Simulation summary

crystal; case; theory; result
the intermediate in the aqueous cleavage of the Ga-N bond of GaCl2(H2O)-NH2 (a cluster model of GaN) by HF; "3 further explicit waters, etchant at 1 mol/L, a path on which the metal first binds the new group; at this point: with the bond whole and a new group other than water on the metal"; ωB97M-V/SMD//B3LYP-D4; "Ga-N Wiberg bond order (bond to the leaving group) 0.42; Ga-F Wiberg bond order (new bond) 0.47"
the first transition state in the aqueous cleavage of the Ga-N bond of GaF2(H2O)-NHGa(OH)2(H2O) (a cluster model of GaN) by HF; "3 further explicit waters, etchant at 1 mol/L, a path on which the metal first binds the new group; at this point: Ga-F forms and H transfer"; ωB97M-V/SMD//B3LYP-D4; "Ga-N Wiberg bond order (bond to the leaving group) 0.53; intrinsic atomic orbital charge on the central Ga 1.42 e; intrinsic atomic orbital charge on the leaving N -0.96 e; Ga-F Wiberg bond order (forming bond) 0.11"